gaseous AlH3 was studied in r²SCAN+rVV10, where its dimerisation energy (per dimer, negative if bound) equals -1.80 eV.

the electron-induced breakup of a free CH2(SiCl3)2 molecule into structurally rearranged SiCl3CHSiCl3⁺, a neutral hydrogen atom and 2 outgoing electrons (parent molecule: bis(trichlorosilyl)methane) was studied in ωB97M-V//ωB97X-D3(BJ) (remark: not checked against measurements), where its thermochemical threshold energy at 0 K equals 12.95 eV.

The reaction O-H* + ZrCp(NMe2)3 → O-Zr(C5H5)(NMe2)2* + HNMe2 (first ligand exchange) on hydroxylated HfO<sub>2</sub> (monoclinic) (001), 7.6 bridging OH/nm^2 (1.06 nm² cell) was studied in HSE06-D3(BJ)//r²SCAN+rVV10 (remark: not checked against measurements; includes a rearrangement after desorption), where its desorption energy of the gaseous product equals -0.32 eV.

Within ωB97M-V/SMD//B3LYP-D4, the second transition state in the aqueous cleavage of the Si-F bond of Si(OSiH3)3-F (a cluster model of fluorinated SiO2) by HO2⁻ (keeping its O-O bond) (3 further explicit waters, etchant at 1 mol/L, associative path; at this point: Si-F breaks) is found to have a Si-F Wiberg bond order (bond to the leaving group) of 0.16, an intrinsic atomic orbital charge on the central Si of 1.91 e and an intrinsic atomic orbital charge on the leaving F of -0.64 e.